Simulation summary

We ran DFT (PBE) on ordered Ga0.625Al0.375As (space group P3m1) (ordered, space group P3m1, 25% unlike pairs) and found that its cell length a is 4.050 angstrom, its length of lattice vector c is 26.65 angstrom, its mass per unit volume is 4.513 g/cm^3 and its nearest-neighbor distance averaged over all atoms is 2.483 angstrom.
When Pb2ZrTiO6 (space group P4mm) (+0.8% biaxial strain in the (001) plane) is calculated with DFT (PBEsol), the theoretical band gap is 1.7 eV.
When IrNiSi4 (space group P4/mmm) is calculated with DFT (LDA), the density of electronic states g(E) within roughly 0.2 eV on either side of the Fermi level is 0.178 states/eV per atom.
We ran DFT (LDA) on TaSi4C4Sn (space group R3m) and found that its theoretical band gap is 0.0 eV.
We ran hybrid DFT (HSE06) on pyrite FeS2 (space group Pa-3) and found that its theoretical band gap is 2.4 eV.
We ran DFT (r2SCAN) on Sr2TiMnO6 (space group Fm-3m) ((001) biaxial strain, ε = +2.4%) and found that its magnetic moment per atom is 0.3 μB/atom.
When ordered Ga0.5Al0.5N (space group P3m1) (+3% biaxial strain in (0001), no Poisson relaxation) is calculated with DFT (r2SCAN), the me* is 0.23 mₑ.
We ran RPBE on Mg2SnGeO6 (space group R3) (remark: doubtful: it includes the strain energy of another functional's geometry) and found that its ΔHf is -1.9 eV atom⁻¹.
We ran DFT (PBE) on ordered Zr0.75Ti0.25S2 (space group Amm2) (at 3 GPa) and found that its maximum first-shell bond length around titanium is 2.816 angstrom and its dilatation ΔV/V is -3.110 %.
When NaBiPb2O6 (space group P4mm) (keeping the NaBiZr2O6 lattice) is calculated with DFT (PBE), the theoretical band gap is 0.0 eV.
When BiSc2AlO6 (space group R3) is calculated with revTPSS, the theoretical band gap is 2.6 eV.
Experimentally, PdF2 (P42/mnm) has a density of 5.8 g/cm³ (tetragonal) and a = 4.931, c = 3.367 Å (rutile). When rutile-type palladium difluoride (space group P42/mnm) is calculated with DFT (PBEsol), the mass per unit volume is 5.983 g/cm^3, the nearest-neighbor distance averaged over all atoms is 2.082 angstrom, the cell length a is 4.814 angstrom, the length of lattice vector c is 3.458 angstrom and the average of the 6 shortest interatomic distances from the Pd site is 2.145 angstrom.
We ran DFT (PBE) on Hf3VO8 (space group P-4m2) and found that its maximum site-projected spin moment is 0.878 Bohr magnetons.
When Ti3MoSi4 (space group Pm) (+2% uniaxial strain along [010]) is calculated with DFT (PBE), the volume is 15 A^3/atom.
When SrBaZr2O6 (space group P4/mmm) (+1.5% strain applied along the [100] axis) is calculated with DFT (r2SCAN), the volume is 15 A^3/atom.
When Y2ScAlN4 (space group R-3m) is calculated with DFT (PBE), the volume is 12 A^3/atom.